Computed values

Q: What does MACE-MPA-0 (machine-learned potential) give for InYTe2 (space group Cccm)?
A: The ΔEf is -0.8 eV atom⁻¹.

Task: estimate the SevenNet-l3i5 (machine-learned potential) result for Al1 Ba1 O6 Ti2 (space group Cm, No. 8).
Answer: ΔEf -2.8 eV atom⁻¹

Q: What does mBEEF give for Ge2 Nb1 Ru3 V1 (space group R3m, No. 160) (remark: doubtful: it includes the strain energy of another functional's geometry)?
A: The ΔEf is -0.5 eV atom⁻¹.

Task: estimate the PBEsol result for thortveitite-type Mn₂P₂O₇.
Answer: ΔEf -2.0 eV atom⁻¹

Task: estimate the MACE-MPA-0 (machine-learned potential) result for Al3 In1 P4 (space group P-4m2, No. 115).
Answer: ΔEf -0.5 eV atom⁻¹

Task: estimate the WC result for BeZn3SeTe3 (space group Amm2) (remark: doubtful: it includes the strain energy of another functional's geometry).
Answer: ΔEf -0.5 eV atom⁻¹

Task: estimate the SevenNet-0 (machine-learned potential) result for Ca1 O1 Se2 Si1 (space group P2₁2₁2₁, No. 19).
Answer: ΔEf -1.7 eV atom⁻¹

Q: What does PET-OMAD-S (machine-learned potential) give for As1 Hg1 Sr1 (space group P-6m2, No. 187)?
A: The ΔEf is -0.6 eV atom⁻¹.

Q: What does PBEsol give for Hg3 Se1 Te2 (space group Cm, No. 8) (ordered, space group Cm)?
A: The ΔEf is -0.2 eV atom⁻¹.

Q: What does r²SCAN give for Li3 Ru2 Y1 (space group P6/mmm, No. 191)?
A: The ΔEf is 0.1 eV atom⁻¹.

Task: estimate the HSE06 result for Ba2 F2 Hg1 Se2 (space group P-4m2, No. 115).
Answer: ΔEf -2.5 eV atom⁻¹

Q: What does r2SCAN+D4 give for C₈H₆Se₂ (space group P2₁/c, No. 14)?
A: The ΔEf is 0.1 eV atom⁻¹.

Q: What does r²SCAN give for Ni5 Pt1 Si6 (space group Pmm2, No. 25)?
A: The ΔEf is -0.4 eV atom⁻¹.

Q: What does r²SCAN give for C3 Mo1 Nb1 Si1 (space group P3m1, No. 156) (P3m1 ordering, 21% unlike pairs)?
A: The ΔEf is 0.1 eV atom⁻¹.

Task: estimate the PBEsol result for Ga1 N1 Zr6 (space group R-3, No. 148).
Answer: ΔEf -0.6 eV atom⁻¹

Task: estimate the r²SCAN result for Cu9 In1 Sn2 (space group P-6m2, No. 187) (remark: doubtful: it includes the strain energy of another functional's geometry).
Answer: ΔEf 0.3 eV atom⁻¹